Computed values

DFT-LDA gives Sn₃S₂Se₄ [C2/m, #12] (C2/m-ordered, unlike-pair fraction 33%) (remark: doubtful: it includes the strain energy of another functional's geometry) an energy measured from that of the C2/m ordering with an unlike-pair fraction of 56% of -1.098 meV atom⁻¹.

GGA-PBE gives BaSrCuO₃ [Imm2, #44] an energy measured from that of the C2/m ordering with an unlike-pair fraction of 56% of 7.964 meV atom⁻¹.